Task: estimate the DFT (r2SCAN) result for SrScPt₂In (space group I4̄m2).
Answer: ε2^inter(0.5 eV) 41, ε2^inter(0.75 eV) 23, ε2^inter(1 eV) 21, ε2^inter(1.25 eV) 21, ε2^inter(1.5 eV) 14 and ε2^inter(2 eV) 14

Q: What does DFT (r2SCAN) give for Mg₂Ir₃PtSn₄ (space group P4̄m2)?
A: The plasma frequency is 3.73 eV, the r.m.s. Fermi speed is 5.07 ×10⁵ m/s, the product of electrical resistivity ρ and carrier mean free path λ is 19.5 ×10⁻¹⁶ Ω m², the minimum unscreened plasma frequency is 3.14 eV, the plasma frequency along the direction where it is highest is 4.00 eV and the resistivity–mean free path product along the best axis is 16.5 ×10⁻¹⁶ Ω m².

Q: What does DFT (r2SCAN) give for Ba(IO3)2·H2O (space group C2/c)?
A: The occupation n_5p per Ba atom is 6.0, the mean energy of the filled barium 5p states measured from the valence band edge is -9.50 eV, the occupation n_1s per H atom is 0.4, the mean energy of the filled hydrogen 1s states measured from the valence band edge is -6.35 eV, the occupation n_5p per I atom is 2.3 and the mean energy of the filled iodine 5p states measured from the valence band edge is -4.52 eV.

Task: estimate the r2SCAN+U result for NaMnAsO₄ (space group Pnma).
Answer: ΔEf -1.9 eV atom⁻¹